Simulation summary

We ran r2SCAN on Zn2SnGeAs4 (I-4) and found that its phononic thermal conductivity κph parallel to the crystallographic a axis at room temperature from the BTE at the r2SCAN level is 15.52 W/(m K), its κL along b at room temperature (r2SCAN, phonon BTE) is 15.52 W/(m K), its lattice thermal conductivity along the c axis at room temperature (BTE, r2SCAN) is 16.24 W/(m K), its thermal-conductivity-weighted median phonon mean free path at room temperature from r2SCAN BTE calculations is 219.9 nm, its isotropic average of the lattice thermal conductivity tensor at room temperature without isotopic disorder (phonon Boltzmann equation, r2SCAN meta-GGA) is 16.15 W/(m K) and its four-phonon contribution to the total scattering rate of heat-carrying phonons at room temperature (BTE, r2SCAN) is 8.3 %. We ran r2SCAN on KCaWReO₈ (No. 82) and found that its bulk modulus K is 48 GPa. When a (010)-oriented surface of silver indium sulfide (AgInS₂) (No. 33) is calculated with r2SCAN, the ionization potential is 6.0 eV. We ran r2SCAN+rVV10 on RbTiO(NO₃)₃ (No. 4) and found that its lowest Γ-point optical vibrational wavenumber is 43 cm^-1 and its highest phonon frequency at Γ with the non-analytical term correction is 1638 cm^-1.